{"formula": "perovskite BaO3Sn", "case": "+1.5% uniaxial strain along [110]", "xc": "PET-OMat-S (machine-learned potential)", "lowest Γ-point phonon frequency excluding acoustic modes (imaginary reported as negative) [cm-1]": 108.5}
{"formula": "monoclinic CoGeNiSi", "sg": "P2_1", "case": "+2.4% uniaxial strain along [010]", "xc": "PBE", "lattice parameter a [angstrom]": 4.532, "lattice constant b [angstrom]": 4.695, "unit cell dimension c [angstrom]": 4.542, "crystal density [g/cm^3]": 7.505, "nearest-neighbor distance averaged over all atoms [angstrom]": 2.353, "shortest Co–X distance (X in the first shell) [angstrom]": 2.317}